We ran r²SCAN+rVV10//rev-vdW-DF2 on the sublimation 1/2 Rh2(cod)2Cl2(s) → RhC8ClH12(g) (crystalline molecular solid, P21/c symmetry, primitive-cell Z = 4) (remark: the same calculation in rev-vdW-DF2 missed its lab check on differences between like compounds) and found that its static-lattice sublimation energy is 193.9 kJ mol⁻¹ and its approximate solid-to-gas enthalpy change at 298 K (static energy change − 2RT) is 188.9 kJ mol⁻¹.